DFT results

Compound & Space group & System & Method & Result \\
\hline
orthorhombic Zn2BeSi3N6 & Pna2_1, No. 33 & - & HSE06 & formation energy per atom -1.0 eV/atom \\
D022 TaPt3 & - & (001) face & r²SCAN & work function 4.6 eV \\
rhombohedral Cu2SnS4 & R-3m, No. 166 & - & r²SCAN & net magnetic moment μ 0.0 μB/atom \\
scheelite-type RbTcO4 & I4_1/a, No. 88 & temperature: 900, bands: hse06, carriers: electrons, doping: 19 & perturbation theory (r²SCAN) & ε∞ (AMSET input) 2.6 \\
Hg3V2O6 & P-1 & (01-1) surface & r²SCAN & surface energy 0.3 J/m² \\
monoclinic Na2Mg3F8 & C2/m, No. 12 & - & r²SCAN+rVV10 & theoretical density 2.83 g/cm3; decomposition energy ΔEd (compound minus competing phases) 49 meV/atom; crystal binding energy relative to isolated atoms 4.71 eV/atom \\
BiGaO3 & R3c & - & r²SCAN & optical dielectric constant 5.51; wavenumber of the lowest optical phonon at the Γ point 81 cm-1; highest zone-centre phonon wavenumber with the longitudinal-optical (LO) correction 690 cm-1; mean infrared-active phonon frequency 136 cm-1 \\
monoclinic NbTe3I & C2/c, No. 15 & - & r²SCAN+rVV10 & theoretical density 5.96 g/cm3; decomposition energy ΔEd (compound minus competing phases) 37 meV/atom; crystal binding energy relative to isolated atoms 3.55 eV/atom \\
chalcopyrite Ga0.5Al0.5P & - & - & r²SCAN & mean atomic volume 20 Å³/atom \\
hexagonal MgMo2N3 & P6_3/mmc, No. 194 & - & isotropic Eliashberg theory in r²SCAN & isotropic Eliashberg Tc (r2SCAN) 6.6 K \\
tetragonal Ta2ZnGa5 & P-4m2, No. 115 & (112) face & r²SCAN & work function 4.3 eV \\
orthorhombic Ti5Si4 & Pnma, No. 62 & (301) face & r²SCAN & surface energy 2.2 J/m² \\